At the r²SCAN+D3(BJ) level, Li2IrBr2Cl4 (space group P-1) (-1% biaxial strain in the (001) plane) shows a cell parameter a of 6.135 Å, a cell length b of 6.220 Å, a c lattice constant of 6.692 Å, a mass per unit volume of 4.429 g/cm3, a mean nearest-neighbour (NN) spacing of 2.389 Å and a minimum first-shell coordination distance d_min of Br of 2.455 Å.
According to DFT (r2SCAN), Zr3InN2 (space group P63/mmc) has an average volume per atom of 16 A^3/atom.
According to GW (G0W0 from r²SCAN), ZnAl2O4 spinel (space group Fd-3m) (+1.5% shear strain between [001] and [110]) has a theoretical band gap E_g of 6.8 eV.
At the PET-MAD-S 1.6 (machine-learned potential) level, tetragonal Cd1 Ir2 Mo1 (space group P4/mmm, #123) shows a lowest zone-center optical phonon frequency (negative if imaginary) of 103.1 cm⁻¹.